Simulation summary

crystal  space group  theory  elastic stiffness constant C11 [GPa]  elastic stiffness constant C12 [GPa]  elastic stiffness constant C13 [GPa]  elastic stiffness constant C33 [GPa]  elastic stiffness constant C44 [GPa]  elastic stiffness constant C66 [GPa]
Ga2SnTe  I-42d  r²SCAN+rVV10 and r²SCAN  70.5  36.6  33.8  71.9  33.7  35.9